Computed values

Q: What does HSE06 at r2SCAN's lattice give for B on Ga's site next to interstitial N in wurtzite GaN (P63mc) (charge +1, Cs symmetry, local vibrational mode: the highest of 8, mainly a stretch of N-N)?
A: The harmonic wavenumber is 1541 cm-1.

Q: What does rev-vdW-DF2 give for a bilayer of H-WSTe (Te-W-S from the bottom) on H-WSTe (S-W-Te from the bottom) midway between AbA BaB and AbA CbC stacking (sites lettered from the bottom, anions in capitals) (remark: not checked against measurements; sensitive to the choice of valence shells)?
A: The energy relative to AbA BaB stacking is 42.94 meV per unit cell and the interlayer spacing between the facing atomic planes is 3.742 Å.

Task: estimate the PBEsol on HSE06 geometries result for N on O's site next to interstitial Li in α-quartz SiO2 (P3221) (charge -1, spin 1/2, about C1 symmetry, nucleus: O with 2 Si at 1.60 to 1.74 Å and 1 Li at 1.85 Å, 1.74 Å from the atom with the most spin) (remark: this charge is never the stable one).
Answer: isotropic ¹⁷O hyperfine coupling a -168 MHz, axial ¹⁷O hyperfine coupling b (A∥ = a + 2b) -12.5 MHz, quadrupole coupling eQVzz/h of ¹⁷O -4.61 MHz and net spin on the atom (in its Voronoi cell) 0.113 electrons

Task: estimate the harmonic transition-state theory on RPBE//rev-vdW-DF2 result for the reaction Al(C2H5)3* → Al(C2H5)2* + C2H5* on Al-terminated θ-CuAl2(001) precovered with 6.2 I per nm² (1.46 nm² cell) (remark: may be too fast, as any rise to the separated fragments isn't counted).
Answer: log10 of the reaction probability per collision from the gas (300 °C, if the layer doesn't block it) -26.7

Q: What does PW6B95-D3(BJ)//ωB97X-D3(BJ) give for the gas-phase ligand exchange NbF5 + In(CH3)3 → Nb(CH3)F4 + In(CH3)2F (remark: not checked against measurements)?
A: The transition-state enthalpy at 298 K (relative to the separated reactants, singlet path, step 2 of 2) is -54.5 kJ/mol.

Q: What does r2SCAN+rVV10 give for the reaction CH3* → CH2* + H* (decomposition of an adsorbed fragment; the group's H moves to a surface P atom that is three or more bonds from its site, and its C atom bonds to a surface In atom that is two bonds from its site) at two bonded surface atoms (In-CH3 and P-H) on otherwise clean InP(110) (1.47 nm² cell)?
A: The zero-point correction to the activation barrier is -0.20 eV and the zero-point correction to the reaction energy is -0.10 eV.

Q: What does RPBE//rev-vdW-DF2 give for the reaction Sc(N(CH3)2)3* → Sc(CH3NCH2)(N(CH3)2)2* + H* on Al/Sc-terminated Al3Sc(111) precovered with 5.4 C2H5 per nm² (2.03 nm² cell) (remark: the barrier may be too high, as the path starts above the reactants' lowest state; the reactant is unbound in this method, so this means little)?
A: The activation barrier from the adsorbed reactant is 1.91 eV.

Task: estimate the rev-vdW-DF2//r2SCAN+rVV10 result for the reaction O-H* + (O)2AlEt* → (O)3Al* + C2H6 (later ligand exchange; following O-H* + AlEt3 → O-AlEt2* + C2H6 and then O-H* + O-AlEt2* → (O)2AlEt* + C2H6; the grafted Al is bonded to two O and one OH of the surface) on hydroxylated (0001) surface of α-Al$_2$O$_3$ with a bridging OH density of 15.3 nm⁻² (1.37 nm² cell) (remark: r2SCAN+rVV10 missed its lab check on barriers).
Answer: activation barrier 1.02 eV and reverse barrier (from the adsorbed products) 1.30 eV

Task: estimate the transition-state theory with Eckart tunneling on ωB97M-V//ωB97X-D3(BJ) result for the protonolysis reaction Sn(CH$_3$O)(CH$_3$)$_3$(g) + CH$_3$OH(g) → Sn(CH$_3$O)$_2$(CH$_3$)$_2$(g) + CH$_4$(g) (remark: this method missed its lab check on rates).
Answer: log10 of the rate constant in cm³ molecule⁻¹ s⁻¹ (100 °C, high-pressure limit) -30.4, log10 of the rate constant in cm³ molecule⁻¹ s⁻¹ (200 °C, high-pressure limit) -27.1, log10 of the rate constant in cm³ molecule⁻¹ s⁻¹ (300 °C, high-pressure limit) -24.9 and log10 of the rate constant in cm³ molecule⁻¹ s⁻¹ (400 °C, high-pressure limit) -23.3

Q: What does LDA on r2SCAN+rVV10 geometries give for a shorted capacitor of polar (Pca21) HfO2 (001) between Mo(110) electrodes (8 cation planes thick, bcc Mo strained to fit the film, abrupt single-domain model, polarization counted from cubic fluorite, with 1/2 O removed and 1/2 N added for each outermost cation at its top interface, polarized away from the top interface) (remark: not checked against measurements)?
A: The shift of the top interface's electron barrier from the stoichiometric interface's is 0.15 eV.

Task: estimate the HISS + transition-state theory with a kT/h prefactor result for a threefold-coordinated Ga with a dangling bond, bonded to two As and one O, near the interface of Al$_2$O$_3$ on the cation-terminated In$_{0.5}$Ga$_{0.5}$As(001) surface (0.5 Å into the In0.5Ga0.5As from interface 2, the lower cation-terminated (001) face of In0.5Ga0.5As against Al2O3, total charge 0, reaction: among the atoms of Ga-H + H′2, a step that breaks In-H and H-H and forms Ga-H, In-O and H-H) (remark: one path at one site in one model; a more direct path may be much lower; the reactants have a lower arrangement; not checked against measurements).
Answer: log10 of the zero-point-corrected forward rate per second (at 125 °C) 9.8 and log10 of the zero-point-corrected forward rate per second (at 400 °C) 11.3

Task: estimate the r2SCAN result for a Ga atom (bonded to 4 O; 3.89 Å from the defect) at an O vacancy holding one H (charge +1; as H on metal; the missing O was bonded to 2 In and 1 Ga; nearest metals Ga at 1.9 Å, In at 1.9 Å, In at 2.5 Å, Ga at 2.9 Å and Zn at 3.0 Å) in amorphous In-Ga-Zn oxide (In:Ga:Zn = 2:3:1) (remark: not checked against measurements; a learned potential made the glass; without the cell's charged background, about 0.2 eV higher per unit of positive charge; with the core hole its sign may differ).
Answer: initial-state Ga 1s binding-energy shift (relative to its element's mean in the defect-free film) -0.52 eV and initial-state Ga 1s binding-energy shift (relative to the same atom without the defect) -0.01 eV

Q: What does harmonic transition-state theory on RPBE//rev-vdW-DF2 give for the reaction Hf(CpH)(NH2)Cl* → Hf(CpH)Cl* + NH2* on Hf/N-terminated HfN(100)?
A: The log10 of the forward rate constant in s⁻¹ (200 °C) is 0.8, the log10 of the forward rate constant in s⁻¹ (300 °C) is 2.9, the log10 of the forward rate constant in s⁻¹ (400 °C) is 4.3 and the log10 of the backward rate constant in s⁻¹ (300 °C, per site at unit coverages) is 9.8.

Q: What does HSE06 ΔSCF on r2SCAN+rVV10 geometries give for a Cl atom (in BCl2; bonded to B; one of 2 alike) of reacted BCl3 (split into BCl2 (on O) and Cl (on In)) on bare (111) slab of bixbyite-phase In$_2$O$_3$ (coverage 0.56 per nm²) (remark: its lab check passed, but had no case like this; other products may be lower)?
A: The core-level Cl 2p3/2 binding energy (from the vacuum level of the adsorbate-free surface, calibrated to one measured line) is 204.94 eV.

Q: What does r2SCAN-D4//ωB97X-D3(BJ) give for the product complex of the gas-phase reaction Hf(CH3)2Cp2 + SiH(NH2)3 → HfH(CH3)2Cp + Si(NH2)3(cyclo[CHCHCHCHCH]) (singlet; second reactant: a molecular model of a hydride on nitride; surface modeled: silicon nitride) (remark: not checked against measurements)?
A: The enthalpy at 298 K relative to the separated reactants is 78.9 kJ/mol.

Task: estimate the optB86b-vdW on r2SCAN geometries result for Pd migration by the vacancy mechanism in NbSi2 (P6222) (on Si's site, paired with a vacancy of Si) (remark: not checked against measurements; activation energies built on it missed their lab check).
Answer: migration barrier (along [001]) 0.84 eV, upper bound on the migration barrier (in all three dimensions) 1.17 eV and top of the highest hop in which the guest moves (above the lowest guest-vacancy pair) 0.84 eV